Computed values

We ran DFT (PBEsol) on Cd<sub>2</sub>PbS<sub>3</sub> (Imm2) and found that its theoretical E<sub>g</sub> (direct) is 1.831 eV.
When an I substitutional on Se (site 1 of 3) in a sheet of antimony(III) selenide (Sb<sub>2</sub>Se<sub>3</sub>) (5.56% I-doped) is calculated with DFT (LDA) (remark: doubtful), the E<sub>vac</sub> − E<sub>VBM</sub> is 4.62 eV.
When a neutral Ge vacancy in a sheet of SnGeS<sub>4</sub> (24 atoms/cell) is calculated with LAK, the total magnetic moment per cell is 2 Bohr magnetons and the largest atomic spin magnetic moment is 0.421 Bohr magnetons.
In the lab, bulk TiGe2 (Fddd) shows a band gap of 0 eV (metallic, no gap). We ran MS2 on a (100) slab of TiSi2-type titanium digermanide (slab thickness = 7.5 Å) and found that its theoretical E<sub>gap</sub> is 0.00 eV.
When the (10-10) surface of wurtzite SiGe (P63mc) (16.9 Å film, hydrogen-capped) is calculated with DFT (PBEsol), the E<sub>vac</sub> − E<sub>VBM</sub> is 4.26 eV.
When a thin (110)-oriented layer of BiNa (~14 Å slab cut parallel to {100} of the cubic parent structure, with Li occupying the outermost Na sites) is calculated with DFT (LDA) (remark: doubtful), the average DOS within approximately ±0.2 eV of the Fermi level is 0.444 states/eV per atom.
We ran PET-OMAD-S+D3(BJ) (machine-learned potential) on a (001) slab of AlGaInN<sub>3</sub> (P2<sub>1</sub>) (slab thickness = 14.7 Å) and found that its E<sub>surf</sub> is 2.42 J/m^2.
When Pt substituting for Cu in AgCu2Al (Cmmm) (1 in 16) is calculated with DFT (PBE), the average DOS within approximately ±0.4 eV of the Fermi level is 0.290 states/eV per atom.
We ran PET-OMAD-S (machine-learned potential) on PdPtGeSi (Pmc2<sub>1</sub>) and found that its shear modulus (VRH average) is 53.43 GPa, its E<sub>VRH</sub> is 144.0 GPa, its Poisson's ratio (Voigt–Reuss–Hill average) is 0.348, its polycrystalline longitudinal sound velocity is 4.588 km s⁻¹, its transverse elastic wave velocity in the polycrystal is 2.215 km s⁻¹ and its elastic Debye temperature θ<sub>D</sub> is 298.4 K.
We ran DFT (r2SCAN) on ZrTiRe4 (P63mc) and found that its enthalpy of formation is -0.33 eV atom⁻¹.
We ran DFT (LDA) on a (11-20) slab of AlAg (R-3m) (slab thickness = 10.4 Å) and found that its WF is 4.52 eV.
When the (10-10) surface of TaNbN2 (P-3m1) (10.1 Å film) is calculated with DFT (PBE), the mean NN distance is 2.105 angstrom, the vertical distance between the film's topmost and bottommost nuclei is 8.574 angstrom and the min. internuclear distance is 1.983 angstrom.
We ran vdW-DF-cx on Al<sub>12</sub>AgCuAu<sub>2</sub>La<sub>4</sub> (I4mm) and found that its theoretical E<sub>gap</sub> is 0.00 eV.
We ran r2SCAN+rVV10 on HfZrSe3Te (Pm) (remark: doubtful: it includes the strain energy of another functional's geometry) and found that its enthalpy of formation is -1.41 eV atom⁻¹.
We ran DFT (PBE) on a (11-20) slab of GaHgScO<sub>4</sub> (R3m) (slab thickness = 8.3 Å) (remark: doubtful: it includes the strain energy of another functional's geometry) and found that its E<sub>surf</sub> is 0.79 J/m^2.
When a (001) slab of ZnMg<sub>2</sub>O<sub>3</sub> (Immm) (slab thickness = 9.0 Å) is calculated with DFT (PBEsol), the mean NN distance is 2.035 angstrom, the vertical distance between the film's topmost and bottommost nuclei is 7.477 angstrom and the min. internuclear distance is 1.994 angstrom.